r2SCAN+rVV10 predicts that one Pb atom on free-standing monolayer 1H-WS2 with a vacancy of one W and three of its S neighbours (cut from the upper face) (where it lands from above) has a nearest-neighbor Pb–S distance of 2.94 Å.